Computed values

ωB97X-D3(BJ) run on the gas-phase protolysis NiCl2 + (CH3)2NNH2 → Ni(CH3N(CH3)NH)Cl + HCl (remark: a ground state's spin is unsure) finished: reaction entropy at 298 K and 1 bar = -2.3 J/(mol K), zero-point contribution to the reaction enthalpy = -14.9 kJ/mol
ωB97X-D3(BJ) run on ligand redistribution TiHCl3(g) + BH3(g) → TiH2Cl2(g) + BH2Cl(g) finished: reaction entropy at 298 K and 1 bar = 19.4 J/(mol K), zero-point contribution to the reaction enthalpy = -2.3 kJ/mol
ωB97X-D3(BJ) run on gas-phase reaction Ta(CH3)3Cl2 + CH3CH2OH → Ta(CH3CH2O)(CH3)2Cl2 + CH4 finished: reaction entropy at 298 K and 1 bar = -23.3 J/(mol K), zero-point contribution to the reaction enthalpy = 2.2 kJ/mol
ωB97X-D3(BJ) run on gas-phase reaction WCl5 + HBr → WBrCl4 + HCl finished: reaction entropy at 298 K and 1 bar = 5.5 J/(mol K), zero-point contribution to the reaction enthalpy = 0.8 kJ/mol
ωB97X-D3(BJ) run on gas-phase reaction NiHCl + H2 → NiH2 + HCl (remark: a ground state's spin is unsure) finished: reaction entropy at 298 K and 1 bar = 12.0 J/(mol K), zero-point contribution to the reaction enthalpy = 1.0 kJ/mol
ωB97X-D3(BJ) run on the gas-phase abstraction Al(CH3)2Cl + NH2 → Al(CH2)(CH3)Cl + NH3 finished: reaction entropy at 298 K and 1 bar = -2.9 J/(mol K), zero-point contribution to the reaction enthalpy = 7.4 kJ/mol
ωB97X-D3(BJ) run on vapor-phase conversion of MoCl5 and GeH3 into MoCl4 and GeH3Cl by an abstraction mechanism finished: reaction entropy at 298 K and 1 bar = -1.9 J/(mol K), zero-point contribution to the reaction enthalpy = 7.0 kJ/mol
ωB97X-D3(BJ) run on the gas-phase ligand exchange Al(C2H5)Cl2 + Zn(C2H5)2 → Al(C2H5)2Cl + Zn(C2H5)Cl finished: reaction entropy at 298 K and 1 bar = -10.6 J/(mol K), zero-point contribution to the reaction enthalpy = 0.3 kJ/mol